hydroxylated α-Al2O3(0001) surface with 15.3 bridging OH groups per nm², C atom (in C13H17HfO; bonded to H, 2 C and Hf; C-C 1.41 to 1.42 Å, C-Hf 2.55 Å; one of 4 alike) of the adsorbed product of the step O-H* + Hf(MeCp)2Me(OMe) → O-Hf(MeCp)2(OMe)* + CH4, at a coverage of 0.73/nm² | HSE06 ΔSCF on r²SCAN+rVV10 geometries (remark: not checked against measurements; the product may have lower forms) | core-level C 1s binding-energy shift (relative to C bonded to H, 2 C and Hf in gaseous Hf(MeCp)2Me(OMe), 1.42, 1.42 and 2.50 Å from its heavy neighbours): -1.63 eV
gaseous W(OMe)4, name: tetramethoxotungsten | ωB97M-V without VV10//ωB97X-D3(BJ) (remark: not checked against measurements) | electronic contribution to the mean static polarizability: 18.2 Å^3
the gas-phase dissociative electron attachment e⁻ + LaMeCl2 → LaMeCl⁻ + Cl | CCSD(T)//ωB97X-D3(BJ) (remark: not checked against measurements) | minimum energy thermochemically required for the reaction at 0 K: 4.04 eV
SiN:H (Si-rich, amorphous, H content 13 at.%, model Si52N56H16), reaction Si-H + H2O → Si-OH + H2 of one molecule with one Si-H bond, at one 1.49 Å bond picked for a low transition state and for a low product, with the attacked Si bonded to 2 H and 2 N, and the leaving H to 1 Si, at the transition state | r²SCAN+rVV10 (remark: the glass is a bond-switching model) | imag. freq. (rest of host fixed): 1203 cm-1 | separation between the Si under attack and the departing H: 1.91 angstrom | distance between the attacked Si and the O of the molecule: 1.74 angstrom | d(O_molecule–H_transferred): 1.10 angstrom | distance d between the departing hydrogen and the hydrogen being transferred: 1.18 angstrom